compound & space group & system & theory & remark & result \\
\hline
hexagonal Cu3Sn & P6_3/mmc & - & PBEsol & - & density of states N(E) averaged over approximately EF ± 0.2 eV 0.265 states/eV per atom \\
orthorhombic TaMo4 & Fmmm & - & LDA & - & density of states N(E) averaged over approximately EF ± 0.2 eV 0.519 states/eV per atom \\
rhombohedral TaNb3C4 (11-20) & R-3m & 6.3-Å-thick slab & r2SCAN & doubtful & density of states N(E) averaged over approximately EF ± 0.2 eV 0.424 states/eV per atom \\
LaCd & - & (110)-oriented slab, ~11 Å thick, outermost Cd replaced by Mg & AM05 & - & density of states N(E) averaged over approximately EF ± 0.2 eV 1.090 states/eV per atom \\
purple plague (AuAl2) & Fm-3m & - & PBEsol & - & density of states N(E) averaged over approximately EF ± 0.2 eV 0.305 states/eV per atom; mean magnitude of the group velocity on the Fermi surface 10.94 10⁵ m/s \\
copper (Cu) & - & (1 1 0) surface, 13.9-Å-thick slab & PBE+D3(BJ) & - & density of states N(E) averaged over approximately EF ± 0.2 eV 0.290 states/eV per atom \\
PtNiGe2 & Pmn21 & (010) surface, 11.2 Å film & PW91 & - & density of states N(E) averaged over approximately EF ± 0.2 eV 0.378 states/eV per atom \\
SnSTe & P3m1 & sheet, 3 layers & PBEsol+D3 & - & density of states N(E) averaged over approximately EF ± 0.2 eV 0.331 states/eV per atom \\
orthorhombic WRuO4 (1 0 0) & Cmmm & 10.1-Å-thick slab & r2SCAN & - & density of states N(E) averaged over approximately EF ± 0.2 eV 0.531 states/eV per atom \\
hexagonal HfTaN2 (11-20) & P-6m2 & 9.0-Å-thick slab & LDA & - & density of states N(E) averaged over approximately EF ± 0.2 eV 0.479 states/eV per atom \\
tetragonal ScIrSi3 (1 0 0) & I4mm & 6.1-Å-thick slab & PBEsol & - & density of states N(E) averaged over approximately EF ± 0.2 eV 0.496 states/eV per atom \\
monoclinic Ta2WS6 & Cm & two-dimensional structure, 1L & LDA & - & density of states N(E) averaged over approximately EF ± 0.2 eV 0.549 states/eV per atom \\
antifluorite Be2B & Fm-3m & (111) surface, 13.2 Å film & PBEsol & - & density of states N(E) averaged over approximately EF ± 0.2 eV 0.373 states/eV per atom \\
rhombohedral VTiCN & R3m & - & LDA & - & density of states N(E) averaged over approximately EF ± 0.2 eV 0.414 states/eV per atom; mean magnitude of the group velocity on the Fermi surface 4.337 10⁵ m/s \\
titanium monosilicide (TiSi) & - & (100)-oriented slab, ~10 Å thick, outermost Si replaced by C & PBEsol & - & density of states N(E) averaged over approximately EF ± 0.2 eV 0.523 states/eV per atom \\
hexagonal CrMo3C2N2 (11-20) & P-6m2 & 5.6-Å-thick slab & LDA & doubtful & density of states N(E) averaged over approximately EF ± 0.2 eV 0.781 states/eV per atom \\
CrB-type calcium monosilicide (1 0 0) & - & 13.5-Å-thick slab & rVV10 & - & density of states N(E) averaged over approximately EF ± 0.2 eV 0.505 states/eV per atom \\
orthorhombic NbMo (1 0 0) & Cmmm & 8.1-Å-thick slab & PBE & - & density of states N(E) averaged over approximately EF ± 0.2 eV 1.120 states/eV per atom \\
L10 CoNi (1 1 0) & - & 10.3-Å-thick slab & LDA & - & density of states N(E) averaged over approximately EF ± 0.2 eV 1.296 states/eV per atom; spin polarization around the Fermi energy -77.27 %; largest atomic spin magnetic moment 1.829 μ_B \\
nickel germanide (NiGe) & - & (001)-oriented slab, ~12 Å thick & PBEsol & - & density of states N(E) averaged over approximately EF ± 0.2 eV 0.459 states/eV per atom \\
TaWGe2Si2 & C2/m & - & r2SCAN & - & density of states N(E) averaged over approximately EF ± 0.2 eV 0.247 states/eV per atom \\
orthorhombic CrMn2Se3 & Immm & - & PBEsol & - & density of states N(E) averaged over approximately EF ± 0.2 eV 0.484 states/eV per atom; spin polarization around the Fermi energy -2.77 %; largest atomic spin magnetic moment 4.037 μ_B \\
monoclinic Hf5NbC6 (0 1 0) & C2/m & 14.7-Å-thick slab & PBE & - & density of states N(E) averaged over approximately EF ± 0.2 eV 0.291 states/eV per atom \\
trigonal Zr2TaC3 (10-10) & P-3m1 & 11.2-Å-thick slab & PBEsol & - & density of states N(E) averaged over approximately EF ± 0.2 eV 0.401 states/eV per atom \\